Within GGA-PBEsol, MgZnCd2Te4 (#115) (superlattice, 1/1 stacking) is found to have an elastic constant C33 of 55.15 GPa, an elastic constant C44 of 20.34 GPa, an isotropic Poisson ratio (VRH) of 0.339, a vL (polycrystal) of 3.433 km s⁻¹, a transverse acoustic velocity vT in polycrystalline form of 1.695 km s⁻¹ and a Debye temperature from elastic constants of 177.8 K.
Within PBE+D3(BJ), CdAlGaS4 (I-4) (1 + 1 superlattice) (remark: doubtful: it includes the strain energy of another functional's geometry) is found to have a formation enthalpy of -0.91 eV/atom.